Simulation summary

[DFT-HSE06] MoNiSn intermetallic (P63/mmc), in the unit cell of NbNiSn: net magnetization = 0.51 μB per atom
[DFT-PBEsol] La2Sn2S3OCl2 (Pm) (remark: without LO-TO splitting): highest optical phonon frequency at Γ = 431 1/cm
[DFT-PBEsol] YIn2Ga2N5 (yttrium indium gallium nitride) (Imm2): lowest Γ-point phonon frequency excluding acoustic modes (imaginary reported as negative) = 67.25 1/cm
[DFT-r2SCAN] MnCo2Zn4 intermetallic (R-3m), in the unit cell of MnCo2Al4: net magnetization = 0.88 μB per atom
[HISS] ordered InP0.8Sb0.2 (I-4): volume = 26.8 Å³ per atom
[PBEsol+DMFT] VReS3Te (P3m1): max. long-lived d moment (PM state) = 0.418 μB, instantaneous d-shell moment (maximum over sites) = 1.831 μB, effective mass enhancement = 1.194
[DD-r2SCANH+SOC] gallium niobate (GaNbO4) (C2/m): calculated energy gap = 6.21 eV
[HISS] RbSnInCl6 (rubidium tin indium chloride) (P312): conduction-band effective mass = 1.02 m₀
[DFT-r2SCAN] GaAl2P2As (I-4m2): lowest Γ-point phonon frequency excluding acoustic modes (imaginary reported as negative) = 97.57 1/cm, directionally averaged lattice thermal conductivity κ_L at 300 K = 47.99 W/(m K), phonon thermal conductivity perpendicular to the c-axis at 300 K = 54.62 W/(m K), isotopically pure lattice thermal conductivity κ_pure at 300 K, averaged over x, y and z = 49.31 W/(m K)
[DFT-r2SCAN] FePt2Hg (P4/mmm), on the lattice of FePt2Zn: mean NN distance = 2.606 Å, average nearest-neighbor distance at the 12-coordinate Hg site = 2.804 Å
[r2SCAN+D3(BJ)] MgZnY4Sc2N2 (I4/mmm): ΔH_f = -0.95 eV atom⁻¹
[DFT-HSE06] Mg2In2O5 (magnesium indium oxide) (R3m), +3% strain along [0001], no Poisson relaxation: calculated energy gap = 2.86 eV
[MACE-MPA-0 (machine-learned potential)] V5RhSi2 (P-4m2): lowest Γ-point phonon frequency excluding acoustic modes (imaginary reported as negative) = 123.1 1/cm
[DFT-HSE06] Ta2NbRu intermetallic (P4/mmm), (100) plane strained biaxially by -1.5%: lowest Γ-point phonon frequency excluding acoustic modes (imaginary reported as negative) = 127.8 1/cm
[r2SCAN+D3(BJ)-ATM] CsGaSe2 (C2): conduction-band effective mass = 0.32 m₀
[r2SCAN+D3(BJ)] SnPt2S4Se2 (P3m1): ΔH_f = -0.48 eV atom⁻¹
[DFT-PBEsol] Rb3NbSeTe3 (R3m), (0001) plane strained biaxially by +2.4% (remark: doubtful): average high-frequency dielectric constant = 4.980, mean long-wavelength refractive index = 2.232
[PET-MAD-S 1.6+D3(BJ) (machine-learned potential)] GaBP2 (R3m), +3% uniaxial strain along [1-100], other dimensions held: E_strain = 8.922 meV/atom, longitudinal stress in uniaxial tension (+) or compression (−) = 5.937 GPa
[PET-MAD-S 1.6 (machine-learned potential)] MgAg2SnSe4 (magnesium silver tin selenide) (P-42m), -1.5% uniaxial deformation along [001]: volume = 27.3 Å³ per atom
[MACE-MPA-0 (machine-learned potential)] ZnIr2Sn2 intermetallic (P-3m1): volume = 18.5 Å³ per atom
[DFT-PBEsol] RbICl (P-1): ΔH_f = -1.43 eV atom⁻¹
[MACE-MPA-0 (machine-learned potential)] chalcopyrite CdSiAs2 (I-42d), +3% shear strain between [110] and [001]: lowest Γ-point phonon frequency excluding acoustic modes (imaginary reported as negative) = 44.98 1/cm
[TASK] NaInS2 (sodium indium sulfide) (C2): conduction-band effective mass = 0.33 m₀
[DFT-PBEsol] Cu6MgAl intermetallic (P-6m2) (remark: without LO-TO splitting): highest optical phonon frequency at Γ = 332 1/cm